DFT results

Task: estimate the r2SCAN+SOC result for As_Si in Sc3SiC (space group Pm-3m, cubic) (1-in-7 replacement) (remark: doubtful: it includes the strain energy of another functional's geometry).
Answer: substitution energy -0.57 eV

Q: What does EV93 give for the (001) BaCuGa2 surface (space group Cmcm, orthorhombic) (film thickness 7.1 Å)?
A: The density of states within about 0.2 eV of the Fermi level is 0.784 states/eV per atom.

Q: What does PET-OMat-S+D3(BJ) (machine-learned potential) give for neutral B_Se in a sheet of boron monoselenide (36-atom supercell, B-rich conditions)?
A: The defect formation energy is 2.03 eV.

Q: What does DFT-r2SCAN give for the (11-20) NaTl2CrCl6 surface (space group P-3m1, trigonal) (film thickness 13.8 Å)?
A: The electron affinity is 4.50 eV.

Q: What does DFT-HSE06 give for Br_S (4-fold site) in BaCo2S3 (space group Cmcm, orthorhombic) (1-in-12 replacement)?
A: The density of states within about 0.4 eV of the Fermi level is 0.006 states/eV per atom, the net spin moment of the cell is 23 μB and the largest spin moment on one atom is 2.421 μB.

Q: What does DFT-r2SCAN give for CeIr2Ge2 (space group P4/nmm, tetragonal)?
A: The density of states within about 0.2 eV of the Fermi level is 0.618 states/eV per atom, the spin polarisation near the Fermi level is 36.37 % and the largest spin moment on one atom is 0.752 μB.

Task: estimate the DFT-r2SCAN result for Ca4FeO5 (space group I4/m, tetragonal).
Answer: lattice constant a 7.392 Å, lattice constant c 4.723 Å, density 3.811 g/cm³, mean distance to the nearest neighbour 2.268 Å and shortest distance between two atoms 2.234 Å

Q: What does DFT-HSE06 give for Nb5Co5RuPt (space group Imm2, orthorhombic)?
A: The density of states within about 0.4 eV of the Fermi level is 0.535 states/eV per atom, the spin polarisation near the Fermi level is 18.04 % and the largest spin moment on one atom is 1.904 μB.

Experimentally, undoped SiTe (amorphous) has an optical gap of 1.24 eV (mobility edge to mobility edge transition, pump-probe reflectivity).
Q: What does mBEEF give for S_Te in silicon monotelluride (space group Cmc21, orthorhombic) (4.17% S doping)?
A: The calculated widest gap near the Fermi level is 0.860 eV and the calculated gap between filled and empty levels is 0.860 eV.

Task: estimate the HISS result for a film with its surfaces parallel to the (001) planes of NbRh (approx. thickness 11 Å, Zr instead of the outermost Nb).
Answer: density of states within about 0.2 eV of the Fermi level 0.608 states/eV per atom

Q: What does LAK give for neutral V_As (site 2 of 4) in GaAl3As4 (space group R3m, rhombohedral) (biaxially strained by -2% in the (0001) plane ({111} in cubic notation), cell of 32 atoms, elemental reference states) (remark: doubtful: it includes the strain energy of another functional's geometry)?
A: The defect formation energy is 4.23 eV.

Task: estimate the DFT-PBEsol result for a film with its surfaces parallel to the (110) planes of TiNiCuAl (approx. thickness 8 Å, Ir instead of the outermost Al).
Answer: mean distance to the nearest neighbour 2.457 Å, height between the outermost atoms 7.357 Å and distance from a replaced site to the nearest atom of the rest of the film 2.575 Å